First-principles data

At the optB88-vdW level, Cu2Cd Laves phase (P63/mmc) shows a density of states within about 0.4 eV of the Fermi level of 0.338 states/eV per atom.

According to PBEsol, zinc replacing aluminum (site 2 of 3) in tetragonal zirconium trialuminide (16.7% Zn doping) has a density of states within about 0.4 eV of the Fermi level of 0.309 states/eV per atom.

According to PBE, bismuth replacing germanium (7-fold site) in Pt$_3$Ge$_2$ (Cmcm, #63) (25% Bi doping) has a density of states within about 0.4 eV of the Fermi level of 0.406 states/eV per atom.

At the LDA level, Ti2TaRu3 (P4/mmm) shows a density of states within about 0.4 eV of the Fermi level of 0.566 states/eV per atom.